amorphous SiO2 with a surface OH density of 4.1 nm⁻², band of the O-H stretch of hydrogen-bonded OH bonded to Si (the higher in wavenumber of 2 such; one mode per cell) at the reacting site before the step O-H* + O-MoCl4* → (O)2MoCl3* + HCl (earlier: MoCl5 binds at O-H and loses Cl as HCl), cell area 1.5 nm²; PBEsol (remark: not checked against measurements; one small patch, and a learned potential made the glass); infrared intensity (per cell, field normal to the surface): 6.0 km/mol